diffusive transport of oxygen along the Σ3[1-10](111) symmetric tilt GB in aluminum (fcc)
functional: DFT-PBEsol
remark: the same calculation in r2SCAN missed its lab check
[1-10] diffusion activation energy, migration plus any defect formation: 0.78 eV
[11-2] diffusion activation energy, migration plus any defect formation: 0.78 eV
activation energy difference relative to bulk diffusion, along the easiest direction: -0.25 eV
activation energy in the easiest direction minus the bulk value, plus the segregation energy: -0.25 eV

diffusion of fluorine along the Σ3 (111)[1-10] symmetrical tilt grain boundary in body-centered cubic molybdenum
functional: RPBE
remark: the same calculation in r2SCAN missed its lab check
[1-10] diffusion activation energy, migration plus any defect formation: 0.67 eV
[11-2] diffusion activation energy, migration plus any defect formation: 0.68 eV
activation energy difference relative to bulk diffusion, along the easiest direction: -0.04 eV
activation energy in the easiest direction minus the bulk value, plus the segregation energy: -2.11 eV